hybrid DFT (HSE06) predicts that a Cl-for-O substitution (Cl$_{O}$) in monoclinic ZrO$_{2}$ (remark: shallow levels aren't counted) has a min. stable charge state of -1 e.
hybrid DFT (HSE06) gives the Si–N complex (Si$_{Hf}$–N$_{i}$) in monoclinic HfO$_{2}$ (P2$_{1}$/c, monoclinic) (remark: the host may rearrange around Si_Hf–N_i(-3); shallow levels aren't counted) a min. stable charge state of -3 e.